DFT results

Crystal & Case & Theory & Remark & Result \\
\hline
amorphous SiO2 with 4.1 OH per nm² & reaction Ru(tmm)(CO)3 → Ru(tmm)(CO)2* + CO (Ru(tmm)(CO)3 = tricarbonyl(trimethylenemethane)ruthenium) at a full inhibitor layer of butylphosphonic acid (bound by BuPO3H2 + OH* → PC4H10O3* + H2O; 3.4 per nm²), 1.45 nm² cell, gas at 10 Pa & transition-state theory on HSE06-D3(BJ)//r2SCAN+rVV10 & not checked against measurements; from a constrained structure, not a true saddle; one patch of a glass that a learned potential made; the slab has a lower form; with estimated vibrations & log10 of the rate constant from the adsorbed state in s⁻¹ at 250 °C -23.9 \\
adlayer of EtCp on Si-terminated CoSi2(111) & cell cross-section 1.49 nm^2 & rev-vdW-DF2 & not checked against measurements; lies above a mixture of thinner and denser layers in rev-vdW-DF2 & mean formation energy per adsorbate at 3.4 per nm², against CH$_4$(g) and H$_2$(g) 6.67 eV \\